Computed values

We ran r²SCAN+U on blödite-type Na2Mn(SO4)2·4H2O and found that its elastic stiffness C46 is -1.7 GPa.
When lanthanum disilicate (P1, #1) is calculated with r2SCAN, the elastic stiffness C24 is -20.1 GPa, the elastic stiffness C25 is 0.8 GPa, the elastic stiffness C26 is -10.7 GPa, the elastic stiffness C34 is 8.4 GPa, the elastic stiffness C35 is -2.1 GPa and the elastic stiffness C36 is -7.2 GPa.